First-principles data

- InGaZnO₄ in a low-density amorphous state at 5.24 g/cm³, Ga atom (neighbours O at 1.83, 1.86 and 1.96 Å; H at 1.55 Å; nearest metal Ga at 3.06 Å; 1.55 Å from the defect) at an O vacancy holding one H (charge -1; as H on metal; the missing O was bonded to 2 Ga and 1 Zn; nearest metals Ga at 2.0 Å, Ga at 2.2 Å, In at 2.6 Å, Zn at 2.6 Å and Ga at 3.3 Å): r2SCAN meta-GGA (remark: such values missed their lab check; a learned potential made the glass; it may ionize in a larger cell; metals trap two of the electrons, and in HSE06 such forms are almost never as stable as charge +1) quadrupole coupling C_Q of ⁷¹Ga -25.6 MHz, field-gradient asymmetry η 0.74
- amorphous Si3N4 with 4.3 NH2 and 4.3 NH per nm², carrying the product of N-H* + Ru(EtCp)2 → N-Ru(EtCp)* + EtCpH, H2 adsorbed, A = 1.16 nm², P = 10 Pa: transition-state theory on ωB97M-V//r²SCAN+rVV10 (remark: not checked against measurements; one patch of a glass that a learned potential made; the precursor's own reaction is doubtful; the slab has a lower form) log10 of the equilibrium fractional coverage by the intact molecule, ignoring reactions (250 °C) -7.2
- InEt3 adsorbed on hydroxylated β-Ga2O3(010), with 5.8 terminal OH and 5.8 bridging OH per nm², not dissociated, surface concentration 0.73E14 cm-2: rev-vdW-DF2//r²SCAN+rVV10 (remark: not checked against measurements) adsorption energy (negative if bound) -1.06 eV
- bare Mo(110) surface, reaction [C5H7O2]* + Ru(EtCp)2 → EtCp* + [C5H7O2]Ru(EtCp)* (Ru(EtCp)2 = bis(ethylcyclopentadienyl)ruthenium) at a full inhibitor layer of acetylacetone (enol) (bound by Hacac → C5H7O2* + ½ H2; 3.3 per nm²), A = 1.54 nm², P = 10 Pa: transition-state theory on r²SCAN+rVV10 (remark: not checked against measurements; from a constrained structure, not a true saddle; the final products' energy is unknown; with estimated vibrations) log10 of the net rate per site in s⁻¹, ignoring competing reactions (150 °C) -57.2, log10 of the net rate per site in s⁻¹, ignoring competing reactions (250 °C) -46.6, log10 of the net rate per site in s⁻¹, ignoring competing reactions (350 °C) -39.3
- ion-pair production in the gas phase (e + GeHF → GeH⁺ + F⁻ + e): r²SCAN-D4//ωB97X-D3(BJ) (remark: not checked against measurements) thermochemical threshold energy at 0 K 9.98 eV
- SiBr₂_ads → SiBr_ads + Br_ads on silicon-terminated tetragonal MoSi₂(112): harmonic transition-state theory on r²SCAN+rVV10//rev-vdW-DF2 (remark: the same calculation in rev-vdW-DF2 missed its lab check on barriers; the surface itself rearranges) log10 of the backward rate constant in s⁻¹ (300 °C, per site at unit coverages) 7.0
- amorphous In-Ga-O with In:Ga = 1:5, O atom (bonded to 3 Ga; 2.87 Å from the defect) at interstitial H (charge +1; as a hydroxyl; nearest metals Ga at 2.3 Å, Ga at 2.6 Å, Ga at 2.6 Å, Ga at 2.7 Å and Ga at 2.9 Å): r2SCAN meta-GGA (remark: not checked against measurements; a learned potential made the glass; without the cell's charged background, about 0.2 eV higher per unit of positive charge; with the core hole its sign may differ) initial-state O 1s binding-energy shift (relative to its element's mean in the defect-free film) 0.17 eV, initial-state O 1s binding-energy shift (relative to the same atom without the defect) 0.18 eV
- bare W(110) surface, reaction TaCl5 → TaCl4* + Cl* at a full inhibitor layer of butanethiol (bound by BuSH → C4H9* + S* + ½ H2; 2.7 per nm²), in-plane cell area 1.48 nm²: r²SCAN+rVV10 (remark: not checked against measurements; other bonds change too; the inhibitors move aside, over an unknown barrier) reaction energy (from the separated reactants to the adsorbed products) -1.17 eV